Calculated properties

Within r2SCAN with semicore states, an O atom (bonded to 2 In and 1 Ga at 1.82 to 2.14 Å) in amorphous InGaZnO4 of low density (5.24 g/cm³) (defect-free, quenched sample 7) (remark: such values missed their lab check; a learned potential made the glass) is found to have a ¹⁷O quadrupolar coupling constant C_Q of 5.87 MHz.